zinc-blende GaAs in F-43m, O on As's site next to interstitial H, charge +2, atom: As with 4 Ga at 2.40 to 2.51 Å, 3.0 Å from the defect; r2SCAN ΔSCF (remark: such values missed their lab check; one k-point can split like atoms by about 0.3 eV); ΔEB(As 3d) relative to the perfect crystal 0.62 eV; initial-state component of the arsenic 3d XPS chemical shift, referenced to the defect-free host 0.65 eV; ΔEB(As 3d) due to final-state effects (vs. the pristine host) -0.03 eV